DFT results

Calculations on the reaction O-BH2* + O3 → O-BH(OOOH)* (oxidant's insertion; following O-H* + BH3 → O-BH2* + H2; the grafted B is bonded to one O of the surface) on OH-terminated α-cristobalite SiO$_{2}$(101), 4.9 single SiOH/nm² (lateral cell area of 1.63 nm²) with RPBE//r²SCAN+rVV10 (remark: not checked against measurements) yield an adsorption energy before reaction (negative if bound) of 0.06 eV and an overall reaction energy, from the separated reactants to the product of -3.39 eV. With HSE06-D3(BJ)//r²SCAN+rVV10, we obtain for the reaction SiH4(g) → SiH3* + H* (dissociative adsorption; SiH3 goes to the As atom and H to the In atom) at a threefold atom at the trench's edge and the dimer atom that it bears (bare In and bare As) on clean β2(2×4)-reconstructed InAs(001) (lateral cell area of 2.96 nm²) (remark: not checked against measurements) an adsorption energy before reaction (negative if bound) of -0.50 eV and an overall reaction energy, from the separated reactants to the product of -0.61 eV. Calculations on the reaction OH* + HCOOH → O2CH* + H2O (surface group's replacement) on hydroxyl-covered β-Ga$_{2}$O$_{3}$(010) surface bearing 5.8 terminal and 5.8 bridging OH groups nm⁻² (lateral cell area of 1.37 nm²) with ωB97M-V//r²SCAN+rVV10 (remark: not checked against measurements) yield an adsorption energy before reaction (negative if bound) of -1.07 eV, a reaction energy ΔE, separated reactants → separated products of -0.50 eV, a reaction energy ΔE, separated reactants → separated products, at the most favorable site found of -0.60 eV, a reaction energy excluding product desorption (separated reactants to adsorbed products) of -1.10 eV and a desorption energy of the gaseous product of 0.60 eV. Calculations on the etch step (*Si)(*SiH)2SiH + I(g) → (*Si)(*SiH)2Si• + HI(g) (I• taking H) on (110) surface of silicon with every outermost atom terminated by a single hydrogen atom (1.25 nm² slab model) with r²SCAN+rVV10 (remark: not checked against measurements; without the halogen atom's spin-orbit coupling) yield a reactant adsorption energy (negative if bound) of -0.50 eV and an overall reaction energy (isolated reactants to isolated products) of 0.07 eV. Calculations on the reaction OH* + H2O2 → OOH* + H2O (surface group's replacement) on a-InGaZnO$_{4}$ (6.9 OH/nm²) (lateral cell size 1.16 nm²) with rev-vdW-DF2//r²SCAN+rVV10 (remark: not checked against measurements; one patch of a glass that a learned potential made) yield a reactant adsorption energy (negative if bound) of -1.11 eV, an overall reaction energy ΔE (isolated reactants → isolated products) of -0.02 eV, a ΔE$_{rxn}$ (separated reactants → separated products, best site found) of -0.24 eV, an energy change on going from infinitely separated reactants to surface-bound products, before any desorb of -0.80 eV and a desorption energy of the gas-phase product of 0.78 eV. With RPBE//r²SCAN+rVV10, we obtain for the reaction Si-H* + AlCl3 → Si-AlCl2* + HCl (ligand exchange on a hydrogen-ended surface) on dimerized Si$_{0.5}$Ge$_{0.5}$(100)-2×1 with one H adsorbed at each end of every dimer (lateral cell area of 1.22 nm²) (remark: not checked against measurements; one random arrangement of the alloy) an adsorption energy before reaction (negative if bound) of 0.14 eV, a reaction energy ΔE, separated reactants → separated products of 1.13 eV, a reaction energy excluding product desorption (separated reactants to adsorbed products) of 1.01 eV and a desorption energy of the gaseous product of 0.12 eV. Calculations on the reaction GeH4(g) + Cl* → GeH3* + HCl(g) (exchange with a surface group; the two bonds swap partners) at a surface Sn atom next to Ge on chlorine-terminated Ge(001)-2×1 surface (lateral cell area of 2.56 nm²) with HSE06-D3(BJ)//r²SCAN+rVV10 (remark: not checked against measurements) yield an adsorption energy before reaction (negative if bound) of -0.23 eV, a reaction energy ΔE, separated reactants → separated products of -0.10 eV, a reaction energy excluding product desorption (separated reactants to adsorbed products) of -0.20 eV and a desorption energy of the gaseous product of 0.11 eV. With ωB97M-V//r²SCAN+rVV10, we obtain for the reaction O-InCl2* + H2O → O-InCl(OH)* + HCl (co-reactant's ligand exchange; following O-H* + InCl3 → O-InCl2* + HCl; the grafted In is bonded to one O and one OH of the surface) on hydroxylated wurtzite ZnO(0001) surface with a bridging OH density of 5.6 nm⁻² (lateral cell area of 1.08 nm²) (remark: not checked against measurements; the polar slab has an unscreened field) an adsorption energy before reaction (negative if bound) of -1.20 eV, a reaction energy ΔE, separated reactants → separated products of 0.80 eV and a reaction energy ΔE, separated reactants → separated products, at the most favorable site found of 0.72 eV. Calculations on the reaction Fe(CO)5 → Fe(CO)4* + CO (neutral ligand's displacement) on β-Si3N4(0001) with 6.0 NH2 and 6.0 NH per nm² (1.50 nm² cell) with HSE06-D3(BJ)//r²SCAN+rVV10 (remark: not checked against measurements) yield an adsorption energy before reaction (negative if bound) of -0.49 eV, a reaction energy ΔE, separated reactants → separated products of 0.42 eV, a reaction energy ΔE, separated reactants → separated products, at the most favorable site found of 0.26 eV, a reaction energy excluding product desorption (separated reactants to adsorbed products) of 0.39 eV and a desorption energy of the gaseous product of 0.03 eV. With r²SCAN+rVV10, we obtain for the reaction PH3(g) → PH2* + H* (dissociative adsorption; PH2 goes to the Al atom and H to the As atom) at two bonded surface atoms (bare Al and bare As) on clean GaAs(110) (1.35 nm² cell) (remark: not checked against measurements) an adsorption energy before reaction (negative if bound) of -1.00 eV and an overall reaction energy, from the separated reactants to the product of -0.73 eV. With r²SCAN+rVV10, we obtain for the etch step NF3(g) → 3 F (each on 1 Al) + N (on 1 Al and 1 N), with the surface's Al-N formed, and Al-N, Al-N and Al-N parted (NF3 breaking its N-F bond) on pristine AlN(10$\bar{1}$0) (0.93 nm² slab model) (remark: not checked against measurements; crowded by its periodic images) a reactant adsorption energy (negative if bound) of -0.55 eV and an energy of the product state with respect to the non-interacting reactants of -10.58 eV. With r²SCAN+rVV10, we obtain for the etch step *YF2 + HCl(g) → *YF2-Cl + H (on 1 O) (HCl splitting its H-Cl bond) on fluorinated bixbyite Y2O3(111), with 9.3 F per nm² (at a site with one Y that starts bonded to O at 2.20, O at 2.22, O at 2.28, O at 2.33, F at 2.29 and F at 2.38 Å, 1.94 nm² cell) (remark: not checked against measurements; the surface has many forms, and lower ones may exist) a reactant adsorption energy (negative if bound) of -0.38 eV and an energy of the product state with respect to the non-interacting reactants of -1.68 eV. Calculations on the reaction WCl5 → WCl4* + Cl* (dissociative adsorption) on bare Cu(110) (1.08 nm² cell) with RPBE//r²SCAN+rVV10 (remark: not checked against measurements) yield an adsorption energy before reaction (negative if bound) of -1.29 eV, an overall reaction energy, from the separated reactants to the product of -1.12 eV and an energy of the product at the best site found, relative to the separated reactants of -1.79 eV. With HSE06-D3(BJ)//r²SCAN+rVV10, we obtain for the reaction AsH2C(CH3)3(g) + Cl* → AsHC(CH3)3* + HCl(g) (exchange with a surface group; the molecule's H atom bonds to the surface group's Cl atom, and the rest of the molecule stays on the surface) at a surface Ga atom on otherwise clean GaAs(110) (a neighbouring As bears H, 1.35 nm² cell) (remark: not checked against measurements) an adsorption energy before reaction (negative if bound) of -1.30 eV and a reaction energy ΔE, separated reactants → separated products of 0.61 eV. With r²SCAN+rVV10, we obtain for the ligand transfer F* + AlCl(CH3)2 → Cl* + AlF(CH3)2, which hands Cl to a top Al atom (originally bonded to 2 O and 2 F; already with 1 Cl in place of as many F) on fluorinated α-Al$_{2}$O$_{3}$(0001) with 10.2 F/nm² (A = 1.37 nm² per surface cell) (remark: not checked against measurements; the starting surface has a lower form) an adsorption energy before reaction (negative if bound) of -1.76 eV and an overall reaction energy, separated reactants to separated products of 1.07 eV. Calculations on the ligand transfer F* + Zn(CH3)2 → CH3* + ZnF(CH3), which hands CH3 to a top In atom (originally bonded to 6 F) on InF$_{3}$ surface with (01$\bar{1}$2) orientation (A = 1.17 nm² per surface cell) with RPBE//r²SCAN+rVV10 (remark: not checked against measurements) yield an adsorption energy before reaction (negative if bound) of 0.71 eV, an E(adsorbed products) − E(separated reactants) of -0.31 eV and a reaction energy with the surface in its lowest-energy configuration found, separated reactants to separated products of 0.29 eV. With r²SCAN+rVV10, we obtain for the reaction Ge-H* + AlMe3 → Ge-Me* + AlHMe2 (ligand's swap with surface hydrogen) on H-passivated Ge(100)-(2×1), each dimer atom bonded to one H (lateral cell area of 1.28 nm²) (remark: not checked against measurements) an adsorption energy before reaction (negative if bound) of -0.58 eV, a reaction energy ΔE, separated reactants → separated products of 0.17 eV, a reaction energy excluding product desorption (separated reactants to adsorbed products) of -0.44 eV and a desorption energy of the gaseous product of 0.61 eV. Calculations on the reaction N-H* + GaMe3 → N-GaMe2* + CH4 (first ligand exchange) on TiN(111), with a full layer of NH in the places of the next N (lateral cell area of 0.93 nm²) with rev-vdW-DF2//r²SCAN+rVV10 (remark: not checked against measurements) yield an adsorption energy before reaction (negative if bound) of -0.50 eV, a reaction energy ΔE, separated reactants → separated products of -1.01 eV, a reaction energy excluding product desorption (separated reactants to adsorbed products) of -1.18 eV and a desorption energy of the gaseous product of 0.16 eV. With RPBE//r²SCAN+rVV10, we obtain for the reaction O-H* + CoCp2 → O-Co(C5H5)* + CpH (first ligand exchange) on hydroxylated monoclinic HfO$_{2}$($\bar{1}$11) with 2.3×10¹⁴ cm⁻² terminal and 2.3×10¹⁴ cm⁻² bridging OH groups (lateral cell area of 1.31 nm²) (remark: not checked against measurements) an adsorption energy before reaction (negative if bound) of 0.26 eV, a reaction energy ΔE, separated reactants → separated products, at the most favorable site found of 0.78 eV and a reaction energy excluding product desorption (separated reactants to adsorbed products) of 1.30 eV. With ωB97M-V//r²SCAN+rVV10, we obtain for the reaction O-H* + AlEt3 → O-AlEt2* + C2H6 (first ligand exchange) on hexagonal La$_{2}$O$_{3}$(0001) hydroxylated to 10.0 OH/nm² (lateral cell area of 1.20 nm²) (remark: not checked against measurements) an adsorption energy before reaction (negative if bound) of -2.46 eV, a reaction energy ΔE, separated reactants → separated products of -3.42 eV, a reaction energy ΔE, separated reactants → separated products, at the most favorable site found of -3.50 eV, a reaction energy excluding product desorption (separated reactants to adsorbed products) of -3.77 eV and a desorption energy of the gaseous product of 0.35 eV. Calculations on the reaction BCl3 → BCl2* + Cl* (dissociative adsorption) on Ta(110) clean surface (lateral cell area of 1.23 nm²) with r²SCAN+rVV10 (remark: not checked against measurements) yield an adsorption energy before reaction (negative if bound) of -2.56 eV, an overall reaction energy, from the separated reactants to the product of -3.94 eV and an energy of the product at the best site found, relative to the separated reactants of -4.20 eV. Calculations on the reaction O-H* + Sn(tBu)(NMe2)3 → O-Sn(tBu)(NMe2)2* + HNMe2 (first ligand exchange) on hydroxylated bixbyite In$_{2}$O$_{3}$(111) surface with a bridging OH density of 3.4 nm⁻² (lateral cell area of 1.78 nm²) with HSE06-D3(BJ)//r²SCAN+rVV10 (remark: not checked against measurements) yield an adsorption energy before reaction (negative if bound) of -1.76 eV, a reaction energy ΔE, separated reactants → separated products of -1.14 eV, a reaction energy ΔE, separated reactants → separated products, at the most favorable site found of -2.11 eV, a reaction energy excluding product desorption (separated reactants to adsorbed products) of -1.83 eV and a desorption energy of the gaseous product of 0.69 eV. With r²SCAN+rVV10, we obtain for the reaction H2 → H* + H* (dissociative adsorption) on bare Pd(111) (1.05 nm² cell) (remark: not checked against measurements; r2SCAN+rVV10's magnetism here may be an artefact) an adsorption energy before reaction (negative if bound) of -0.36 eV, an overall reaction energy, from the separated reactants to the product of -1.22 eV and an energy of the product at the best site found, relative to the separated reactants of -1.27 eV. Calculations on the reaction GeH4(g) → GeH3* + H* (dissociative adsorption; GeH3 goes to the C atom and H to the Si atom) at two bonded surface atoms (bare Si and bare C) on 4H-SiC(11$\bar{2}$0) passivated with hydrogen except at the sites involved (lateral cell size 1.07 nm²) with rev-vdW-DF2//r²SCAN+rVV10 (remark: not checked against measurements) yield a reactant adsorption energy (negative if bound) of -0.38 eV, a ΔE from reactants at infinite separation to product of -2.37 eV and a ΔE$_{rxn}$ relative to the separated reactants, best site found of -2.92 eV.